First-principles data

According to r2SCAN molecular dynamics, one impact of a neutral 15 eV Ar atom on (2×1)-O phase on Mo(110), with half a monolayer of O in threefold hollow sites (incident along the normal, on a line that passes 0.97 Å from Mo 0.1 Å below the top and 1.70 Å from Mo at the top, slab at 0 K) (remark: one trajectory, not a mean) has a kinetic energy of the atoms that stay (at the run's end, after 301 fs) of 3.27 eV, a gain in potential energy (at the run's end, after 301 fs) of 4.37 eV and an energy carried off by the damping that stands for the surrounding solid (at the run's end, after 301 fs) of 2.18 eV.
According to ωB97M-V/SMD//B3LYP-D4, acid hydrolysis of the Si–N bond in the silicon nitride cluster model Si(OH)3-NHSiH3 by H3O⁺ in aqueous solution (4 further explicit waters, etchant at 1 mol/L, associative path) (remark: this method missed its lab check; ωB97M-V's Si-N barriers are far below those from measured etch rates) has a Gibbs energy barrier at 25 °C (largest rise from the reactants or any minimum reached first) of 33.5 kJ/mol, a log10 of the Eyring rate per bond in s⁻¹ (25 °C, 1 mol/L of etchant) of 6.9 and a log10 of the second-order Eyring rate constant per bond in L mol⁻¹ s⁻¹ (25 °C, dilute limit) of 6.9.
At the optB88-vdW//rev-vdW-DF2 level, the step NH3* + F* → NH2* + HF* on Ir(211) with a preadsorbed F coverage of 12.8 nm⁻² (1.09 nm² cell) (remark: not checked against measurements; the layer rearranges into a higher form than its reference, and a lower one may exist; an adsorbed state may be short-lived) shows a reaction energy (each species adsorbed separately) of 0.59 eV.
According to r2SCAN+rVV10, the band of the O-H stretch of OH bonded to Hf (the highest in wavenumber of 3 such; one mode per cell) at the reacting site before the step Hf-O-H* + SiMe3(NMe2) → Hf-O-SiMe3* + HNMe2 (earlier: HfCl4 binds at O-H and loses Cl as HCl, then H2O replaces the grafted group's Cl with OH, releasing HCl (three times)) on hydroxylated (101) face of α-cristobalite SiO2 with 4.9 OH nm⁻² present as single silanols (1.6 nm² cell) (remark: such values missed their lab check in r2SCAN+rVV10) has a harmonic wavenumber of 3928 cm-1, an anharmonic wavenumber (Morse estimate) of 3743 cm-1 and a harmonic wavenumber with D in place of H of 2864 cm-1.
According to r2SCAN+rVV10//rev-vdW-DF2, the reaction SiH3N(CH3)2* → SiH2N(CH3)2* + H* on Si-terminated TaSi2(10-12) precovered with 7.9 Br per nm² (1.53 nm² cell) (remark: the same calculation in rev-vdW-DF2 missed its lab check on clean surfaces' barriers; the layer has a lower arrangement that the search missed; the surface itself rearranges; the layer rearranges into a higher form than its reference, and a lower one may exist; may include a further rebuilding of the surface) has an energy of the transition state relative to the gas-phase reactant of 0.94 eV.
At the r2SCAN-D4/SMD//B3LYP-D4 level, the nucleophilic cleavage by F⁻ of the Si–N bond in the Si(NH2)3-NH2 cluster model of Si3N4 in aqueous media (6 further explicit waters, etchant at 1 mol/L, associative path) (remark: this method missed its lab check) shows a Gibbs energy of the reactant complex relative to the separated reactants (25 °C) of 6.6 kJ/mol, a Gibbs energy of the first transition state relative to the separated reactants (Si-F forms, 25 °C) of 37.8 kJ/mol, a Gibbs energy of the first intermediate relative to the separated reactants (adduct, 25 °C) of 25.4 kJ/mol, a Gibbs energy of the second transition state relative to the separated reactants (H transfer, 25 °C) of 18.4 kJ/mol, a Gibbs energy of the second intermediate relative to the separated reactants (adduct, 25 °C) of 4.1 kJ/mol and a Gibbs energy of the third transition state relative to the separated reactants (Si-N breaks, 25 °C) of 26.5 kJ/mol.
At the r2SCAN+rVV10 on rescaled r2SCAN geometries level, an interstitial Ar atom in WC in P-6m2 (another low site, Ar takes a site of C and pushes that atom out, Ar next to 6 W and 3 C, host C displaced off the lattice sites, 0.43 Å from the nearest ideal C site) (remark: not checked against measurements; the small cell strains the interstitial, raising its energy) shows a relative energy (above r2SCAN's most stable site, which has Ar next to 6 W and 9 C, host C displaced off the lattice sites; without zero-point energy) of -0.02 eV.
According to rev-vdW-DF2, the band of the bend of SiH bonded to three Si (4 modes per cell) at the reacting site after the step SiHCl3(g) → SiHCl2* + Cl* (at two neighbouring top atoms (bare Si and bare Si)) on otherwise H-saturated Si(111) surface (1.2 nm² cell) (remark: not checked against measurements; the product may have lower forms) has an infrared intensity (per cell, field normal to the surface) of 0.1 km/mol.
According to LDA, perovskite CaTiO3 with 2 Na for Ca and 2 Ta for Ti in 8 formula units (one quasi-random cell, stress-free, space group P1, pseudocubic axes a ≤ b ≤ c, single domain at 0 K and fixed strain) (remark: the same calculation in r2SCAN+rVV10 missed its lab check; the perovskite cell's tilts and polarity may come from its cation order; the cell is polar, so this may be a frozen ferroelectric's response; r2SCAN+rVV10 overestimates undoped CaTiO3's permittivity) has a lowest principal static permittivity of 59.4, a middle principal static permittivity of 113 and a highest principal static permittivity of 161.
According to detailed balance with unit sticking on r2SCAN+rVV10//rev-vdW-DF2, Al(CH3)ClF adsorbed on RuAl(110) exposing both Al and Ru atoms (remark: the same calculation in rev-vdW-DF2 missed its lab check on binding energies; the slab's lower magnetic state isn't used) has a log10 of the desorption rate constant in s⁻¹ (200 °C) of -5.3, a log10 of the desorption rate constant in s⁻¹ (300 °C) of -1.3 and a log10 of the desorption rate constant in s⁻¹ (400 °C) of 1.4.
According to r2SCAN molecular dynamics, the recoil ejection of HfF4 from the surface of reconstruction of clean monoclinic HfO2(001) in which 2 F were then put in place of O at 5.7 per nm² (kick along the outward normal to the group HfF4 as a whole with ligands that it shared with its neighbours, which has 3 Hf-O and 3 F-Hf bonds to the surface and whose Hf lies 1.69 Å below the highest atom, 1.06 nm² cell at 0 K, one trajectory after a recoil of 11.91 eV) (remark: may be off, as the trajectory didn't conserve energy well) has a force pulling the HfF4 back (at 20.04 fs) of 5.70 eV/Å, a force pulling the HfF4 back (at 38.04 fs) of 4.90 eV/Å, a force pulling the HfF4 back (at 62.04 fs) of 4.17 eV/Å, a force pulling the HfF4 back (at 89.04 fs) of 2.54 eV/Å, a force pulling the HfF4 back (at 123.65 fs) of 0.91 eV/Å and a force pulling the HfF4 back (at 164.52 fs) of 1.47 eV/Å.
At the r2SCAN-D4/SMD//B3LYP-D4 level, aqueous Si-Ge scission with OH⁻ as the etching species (SiF3-Ge(SiH3)3 cluster for SiGe) (3 further explicit waters, etchant at 1 mol/L, associative path) (remark: this method missed its lab check; no saddle was found, so a constrained structure stands in for it) shows a Gibbs energy of the first transition state relative to the separated reactants (Si-O forms and H transfer, 25 °C) of 33.2 kJ/mol.